{"compound": "argutite (GeO2)", "system": "Al_Ge–Sb_Ge center, charge 0, atom: O with 1 Ge at 1.89 Å, 1 Al at 1.90 Å and 1 Sb at 1.93 Å, 1.9 Å from the defect", "method": "r²SCAN", "O Bader charge q (ground state) [e]": -1.36, "change in O Bader charge relative to the perfect crystal [e]": -0.07}
{"compound": "NiF2(110)", "system": "reaction Ni(NMe2)* + F* + Ga(NMe2)3(g) → Ni(NMe2)2* + GaF(NMe2)2(g) at a top Ni atom (originally bonded to 5 F), 1.20 nm² cell", "method": "r2SCAN+rVV10", "remark": "not checked against measurements", "ΔE of ligand uptake [eV]": 0.73}